Calculated properties

formula & space group & system & functional & theoretical lowest direct band-gap energy E$_{dir}$ [eV] \\
\hline
rhombohedral AlGa$_{3}$Mg$_{2}$O$_{8}$ & R3m, #160 & -2.25% biaxial strain in the (0001) plane, other dimensions held & DD-r2SCANH & 7.024 \\